DFT results

formula & space group & theory & bulk modulus B [GPa] \\
\hline
Mn-Pd-Pt compound Mn$_5$PdPt$_4$ & C2/m, No. 12 & r2SCAN & 174 \\
Ni$_4$SiB & P4/nbm, No. 125 & r2SCAN & 236 \\
VMoO5 & P4/n & r²SCAN+U & 27 \\
Cu$_3$CoFe$_8$O$_{16}$ (copper cobalt iron oxide) & Pmna, No. 53 & r2SCAN & 175 \\
Mn2Fe6H & Fm-3m & r2SCAN & 159 \\
Cs$_2$SiP$_2$ & Ibam, No. 72 & r2SCAN & 20 \\
CaMg12V5O18 & Cm & r²SCAN+U & 167 \\
TbCrMo$_5$S$_8$ (terbium chromium molybdenum sulfide) & P1, No. 1 & r2SCAN & 72 \\
Mn2CrO6 & P42/mnm & r²SCAN+U & 252 \\
ThGaSi (thorium gallium silicide) & P$\bar{4}$m2, No. 115 & r2SCAN & 106 \\
CuFeO(AsO$_4$) & Pnnm, No. 58 & r2SCAN & 80 \\
Cu$_4$FeS$_4$ (copper iron sulfide) & I$\bar{4}$2m, No. 121 & r2SCAN & 85 \\